Crystal & Space group & Theory & Result \\
\hline
In₂Co₃Nb & No. 123 & r2SCAN meta-GGA & ρλ along the worst axis 72.4 ×10⁻¹⁶ Ω m² \\
Zn₄AuLa & No. 63 & r2SCAN meta-GGA & ρλ along the worst axis 19.1 ×10⁻¹⁶ Ω m² \\
EuAs₂O₆ & No. 162 & r2SCAN meta-GGA & ρλ along the worst axis 179 ×10⁻¹⁶ Ω m²; current spin polarisation P -45 % \\
Ba₃SiBr₂ & No. 71 & r²SCAN+rVV10 & ρλ along the worst axis 729 ×10⁻¹⁶ Ω m² \\
GaCoLa₂C & No. 123 & r2SCAN meta-GGA & ρλ along the worst axis 32.5 ×10⁻¹⁶ Ω m² \\
LaMg4Pt & Pmma & r2SCAN meta-GGA & ρλ along the worst axis 23.4 ×10⁻¹⁶ Ω m² \\
Mo2Co3Rh3 & Amm2 & r2SCAN meta-GGA & ρλ along the worst axis 26.3 ×10⁻¹⁶ Ω m² \\
GaPtSc₄O & No. 63 & r2SCAN meta-GGA & ρλ along the worst axis 96.9 ×10⁻¹⁶ Ω m² \\
La2Pt4Ga3 & Cmce & r2SCAN meta-GGA & ρλ along the worst axis 30.7 ×10⁻¹⁶ Ω m² \\
Al₂BaSi₂ & No. 63 & r2SCAN meta-GGA & ρλ along the worst axis 77.3 ×10⁻¹⁶ Ω m² \\
Ir₂Mg₅Y & No. 71 & r2SCAN meta-GGA & ρλ along the worst axis 22.9 ×10⁻¹⁶ Ω m² \\
SrMnZr2N4 & Cmcm & r2SCAN meta-GGA & ρλ along the worst axis 127 ×10⁻¹⁶ Ω m² \\
RhCoTe₄ & No. 14 & r2SCAN meta-GGA & ρλ along the worst axis 98.2 ×10⁻¹⁶ Ω m²; current spin polarisation P 46 % \\
Zr8Cu3Zn & P4/mmm & r2SCAN meta-GGA & ρλ along the worst axis 29.6 ×10⁻¹⁶ Ω m² \\
Pd₁₇Ba₂ & No. 166 & r2SCAN meta-GGA & ρλ along the worst axis 18.5 ×10⁻¹⁶ Ω m² \\
Ga₂InNi₃ & No. 191 & r2SCAN meta-GGA & ρλ along the worst axis 23.7 ×10⁻¹⁶ Ω m² \\